Calculated properties

bare (0001)-oriented ruthenium surface, surface Ru atom (bonded to 9 Ru, and to O of the adsorbate; 0.1 Å above the adsorbate-free surface's top heavy atom; one of 3 alike) beside the adsorbed product of the step RuO4 → RuO3* + O*, coverage 0.99 × 10¹⁴ cm⁻² / r²SCAN ΔSCF on r²SCAN+rVV10 geometries (remark: its lab check passed, but had no case like this; the product may have lower forms) / core-level Ru 3d5/2 binding energy (from the Fermi level, calibrated to one measured line): 280.05 eV / core-level Ru 3d5/2 binding-energy shift (relative to the substrate's own line): 0.05 eV / initial-state part of the Ru 3d5/2 shift (relative to the substrate's own line): 0.13 eV / final-state (screening) part of the Ru 3d5/2 shift (relative to the substrate's own line): -0.08 eV